{"formula": "triclinic RhZrSbSe₅", "sg": "P-1", "xc": "r2SCAN+rVV10", "energy of formation [eV/atom]": -0.75}
{"formula": "SiSb4", "sg": "P21/m", "case": "no spin", "xc": "r2SCAN+rVV10", "energy of formation [eV/atom]": 0.04}
{"formula": "orthorhombic BaTi₂O₄", "sg": "Pmma", "xc": "r2SCAN+U", "energy of formation [eV/atom]": -3.09}
{"formula": "triclinic SrGaSn₅", "sg": "P1", "xc": "DFT-r2SCAN", "energy of formation [eV/atom]": -0.18}
{"formula": "orthorhombic BiAl₂O₅", "sg": "Pnma", "xc": "r2SCAN+rVV10", "energy of formation [eV/atom]": -2.48}
{"formula": "triclinic CoMoF₅", "sg": "P-1", "xc": "r2SCAN+U", "energy of formation [eV/atom]": -2.50}
{"formula": "monoclinic InRhTiO₅", "sg": "P2₁/c", "xc": "DFT-r2SCAN", "energy of formation [eV/atom]": -2.07}
{"formula": "orthorhombic BiFe₂SbO₆", "sg": "Cmc2₁", "xc": "DFT-r2SCAN", "energy of formation [eV/atom]": -1.47}